Q: What does ωB97M-V//ωB97X-D3(BJ) give for the gas-phase dissociative ionization e⁻ + MeNO2 → CH2NO2 + H⁺ + 2 e⁻ (parent molecule: nitromethane)?
A: The thermochemical reaction threshold ΔE(0 K) is 17.74 eV.

Q: What does r2SCAN on r2SCAN+rVV10 geometries give for an unsupported 2-cation-layer Hf0.5Zr0.5O2 (-111) slab cleaved from the monoclinic P21/c phase (ordering: alternating Hf/Zr planes, surface substitution: O → 2 F, substitutions per face per cell: 4, cell area: 44 Å²) (remark: not checked against measurements; it may have no barrier to the lower form; only metastable)?
A: The surface energy per unit area (mean of both faces, relative to the crystal and free HF and H2O at 0 K) is -1.07 J/m2, the energy with respect to the bulk monoclinic (P21/c) phase and isolated HF and H2O molecules at 0 K is -731.4 meV per cation, the reaction energy relative to the bare film per O replaced by 2 F, consuming HF and releasing H2O (negative if favorable) is -1.531 eV and the absolute vacuum-level difference between the two surfaces is 0.55 eV.